Computed values

Zr$_2$CuP$_2$ in P6$_3$/mmc
functional: DFT-PBEsol
magnetic moment: 0.00 μB per atom

Tl$_3$Se$_4$ in Fd-3m
functional: DFT-r2SCAN
density: 7.27 g/cm³
cohesive energy: 2.53 eV/atom
states at Fermi level: 0.36 per eV per atom

CsInCl$_4$ in Pnma
functional: r2SCAN+rVV10
magnetic moment: 0.00 μB per atom

tin selenide in R3m
functional: DFT-r2SCAN
magnetic moment: 0.00 μB per atom

trifluoramine oxide in R3m
functional: r2SCAN+D4
density: 1.97 g/cm³
energy above competing phases: -120 meV/atom

Ca$_2$YS$_3$ in P-3m1
functional: DFT-r2SCAN
width of the clear window above the lowest plasmon: 1.90 eV
width of the hyperbolic range of photon energy: 0.59 eV
chroma C*: 35
lightness L*: 30
redness a*: 34
yellowness b*: -8

Ta$_4$AlC$_5$ in I4/m
functional: DFT-PBE
density: 12.32 g/cm³
energy above competing phases: 59 meV/atom
cohesive energy: 7.96 eV/atom
states at Fermi level: 0.22 per eV per atom

SrCdSn$_2$O$_6$ in R3
functional: DFT-HSE06
volume: 12.8 Å³ per atom